First-principles data

isolated slab with 8 metal-atom layers built from bulk P42/nmc HfO2 in the (100) orientation, indexed with a = 3.6 Å, b = 3.6 Å, c = 5.2 Å, 1 × (O → NH) per 37 Å² on each surface by LDA on r2SCAN+rVV10 geometries (remark: not checked against measurements; the film left that phase as it relaxed, and what it became depends on the search; sensitive to the arrangement of H) → magnitude of the vacuum-level step across the film 0.00 eV
a free-standing (100) film of 6 cation layers cut from antipolar orthorhombic (Pbca) ZrO2, indexed on a 10.1 × 5.3 × 5.1 Å cell, with 1 HCl taken up on each face per 27 Å² cell by LDA on r2SCAN+rVV10 geometries (remark: not checked against measurements; sensitive to the arrangement of H) → magnitude of the vacuum-level step across the film 0.00 eV
vacuum-separated Hf0.5Zr0.5O2 (010) slab containing 6 cation planes and constructed from the non-centrosymmetric orthorhombic structure (space group Pca2_1), polar c axis, layer-by-layer Hf/Zr ordering, 2 adsorbed H2O per face per 27 Å² surface unit cell by HSE06 on r2SCAN+rVV10 geometries (remark: not checked against measurements; sensitive to the arrangement of H) → magnitude of the vacuum-level step across the film 0.00 eV, IP − IP_bare (each from the bulk valence band edge and averaged over both faces) -0.67 eV